{"compound": "TaPd3 (001) surface", "space_group": "Pmmn, no. 59", "system": "9.7 Å thick layer", "method": "PBEsol", "E_vac − E_F [eV]": 4.93}
{"compound": "Y2Au3AgGa4", "space_group": "P-4m2, no. 115", "system": "V_Au× (5-fold site), 30-site supercell, all Δμ = 0 relative to the elemental phases", "method": "rMS-RPBEl", "remark": "doubtful: it includes the strain energy of another functional's geometry", "formation energy [eV]": 1.57}
{"compound": "LaPt3Al2", "space_group": "Cmcm", "method": "MACE-MPA-0 (machine-learned potential)", "volume per atom [Å³/atom]": 19.3}
{"compound": "Cu2CdGeS3Se (010) surface", "space_group": "Cm, no. 8", "system": "3.9 Å thick layer", "method": "LDA", "electron affinity (EA) [eV]": 4.22}
{"compound": "Cs3FeBr5", "space_group": "I4/mcm", "method": "PBEsol+DMFT", "maximum dynamically screened moment of a d shell in the paramagnetic state [μ_B]": 3.871, "largest instantaneous d-electron local moment [μ_B]": 3.889}
{"compound": "YCu2BiO2Se2", "space_group": "P4mm, no. 99", "system": "Zr_Y, sublattice concentration 1/4", "method": "HSE06", "remark": "doubtful: the moment doesn't fit the electron count, so bands are partly filled on this k-mesh", "calculated widest band gap in the vicinity of the Fermi level [eV]": 1.357, "calculated highest occupied to lowest unoccupied eigenvalue gap [eV]": 0.000, "M_tot per cell [μ_B]": 0.750, "maximum spin magnetic moment on a single atom [μ_B]": 0.412}
{"compound": "TaAs2", "space_group": "C2/m", "method": "HSE06", "calculated E_gap [eV]": 0.00}
{"compound": "PdCuAl2", "space_group": "P4/mmm, no. 123", "system": "V_Al×, supercell size: 32 atoms", "method": "r²SCAN", "D(E) averaged from about 0.4 eV below to about 0.4 eV above E_F [states/eV per atom]": 0.240}